First-principles data

We ran r2SCAN+U on Ac2MgVO6 in R-3 and found that its nearest neighbours (V–O) is 1.94 Å, its nearest neighbours (Mg–O) is 2.05 Å and its nearest neighbours (Ac–O) is 2.59 Å.
When CsYCoBr6 in C2 is calculated with r2SCAN+U+rVV10, the nearest neighbours (Co–Br) is 2.62 Å, the nearest neighbours (Y–Br) is 2.79 Å and the nearest neighbours (Cs–Br) is 3.56 Å.
We ran r2SCAN on ytterbium borate (YbBO3) in R-3c and found that its nearest neighbours (B–O) is 1.38 Å and its nearest neighbours (Yb–O) is 2.25 Å.
When SrAu12Al6 in R-3m is calculated with r2SCAN, the nearest neighbours (Au–Al) is 2.61 Å and the nearest neighbours (Sr–Au) is 3.20 Å.
We ran r2SCAN on YRu2RhB in P4/mmm and found that its nearest neighbours (Rh–B) is 2.08 Å, its nearest neighbours (Ru–B) is 2.09 Å and its nearest neighbours (Y–Ru) is 2.95 Å.
When Ni5In in Cmmm is calculated with r2SCAN, the nearest neighbours (Ni–Ni) is 2.43 Å and the nearest neighbours (Ni–In) is 2.57 Å.
We ran r2SCAN on Fe2Co in P-3m1 and found that its nearest neighbours (Fe–Co) is 2.45 Å and its nearest neighbours (Fe–Fe) is 2.46 Å.
When NaAg2GaF8 in C2/m is calculated with r2SCAN, the nearest neighbours (Ga–F) is 1.89 Å, the nearest neighbours (Ag–F) is 2.03 Å and the nearest neighbours (Na–F) is 2.20 Å.
When Ta3Mo2Rh in P4/mmm is calculated with r2SCAN, the nearest neighbours (Ta–Mo) is 2.73 Å and the nearest neighbours (Ta–Rh) is 2.79 Å.
We ran r2SCAN on Fe2Co2Ni in I4/mmm and found that its nearest neighbours (Fe–Co) is 2.41 Å and its nearest neighbours (Fe–Ni) is 2.47 Å.
We ran r2SCAN+rVV10 on Cs2SeCl6 in Fm-3m and found that its nearest neighbours (Se–Cl) is 2.42 Å and its nearest neighbours (Cs–Cl) is 3.61 Å.
We ran r2SCAN+rVV10 on MgScInBr6 in P312 and found that its nearest neighbours (Sc–Br) is 2.65 Å, its nearest neighbours (Mg–Br) is 2.67 Å and its nearest neighbours (In–Br) is 3.22 Å.
When Sr2MgZn3 in Fmmm is calculated with r2SCAN, the nearest neighbours (Zn–Zn) is 2.59 Å, the nearest neighbours (Mg–Zn) is 2.79 Å, the nearest neighbours (Sr–Zn) is 3.36 Å and the nearest neighbours (Sr–Mg) is 3.45 Å.
When La2Rh4SnGe3 in P-4m2 is calculated with r2SCAN, the nearest neighbours (Rh–Ge) is 2.46 Å, the nearest neighbours (Rh–Sn) is 2.61 Å and the nearest neighbours (La–Rh) is 3.26 Å.
We ran r2SCAN+U on BiCrGeO6 in P42nm and found that its nearest neighbours (Ge–O) is 1.89 Å, its nearest neighbours (Cr–O) is 1.98 Å and its nearest neighbours (Bi–O) is 2.09 Å.
When La6TaO12 in R-3 is calculated with r2SCAN, the nearest neighbours (Ta–O) is 2.02 Å and the nearest neighbours (La–O) is 2.34 Å.
When Zr5Ga6 in Cmmm is calculated with r2SCAN, the nearest neighbours (Ga–Ga) is 2.34 Å and the nearest neighbours (Zr–Ga) is 2.80 Å.
When Fe3Ni in P4/mmm is calculated with r2SCAN, the nearest neighbours (Fe–Fe) is 2.47 Å and the nearest neighbours (Fe–Ni) is 2.47 Å.
When Ca2HgBr6 in C2/m is calculated with r2SCAN+rVV10, the nearest neighbours (Hg–Br) is 2.84 Å and the nearest neighbours (Ca–Br) is 2.88 Å.
We ran r2SCAN+rVV10 on NaGa2PaI8 in P2/m and found that its nearest neighbours (Pa–I) is 2.92 Å, its nearest neighbours (Ga–I) is 2.95 Å and its nearest neighbours (Na–I) is 3.17 Å.
When KHg2PdF8 in P-1 is calculated with r2SCAN, the nearest neighbours (Pd–F) is 1.96 Å, the nearest neighbours (Hg–F) is 2.05 Å and the nearest neighbours (K–F) is 2.62 Å.
We ran r2SCAN+rVV10 on C14H8Cl4N2OS in P-1 and found that its nearest neighbours (H–N) is 1.02 Å, its nearest neighbours (C–H) is 1.08 Å, its nearest neighbours (C–O) is 1.22 Å, its nearest neighbours (C–N) is 1.34 Å, its nearest neighbours (C–C) is 1.38 Å and its nearest neighbours (C–S) is 1.68 Å.
When LiCrGeO4 in Imma is calculated with r2SCAN+U, the nearest neighbours (Ge–O) is 1.88 Å, the nearest neighbours (Li–O) is 1.93 Å and the nearest neighbours (Cr–O) is 1.99 Å.
We ran r2SCAN+U on K2Fe(PO4)2 in P-3 and found that its nearest neighbours (P–O) is 1.53 Å, its nearest neighbours (Fe–O) is 1.98 Å and its nearest neighbours (K–O) is 2.67 Å.